DFT results

Q: What does PBE give for CsAu3S2 (P-3m1)?
A: The mean electron mass is 0.42 m_e.

Task: estimate the MACE-MPA-0 (machine-learned potential) result for HfNb3S8 (Cmmm).
Answer: energy of formation -0.99 eV/atom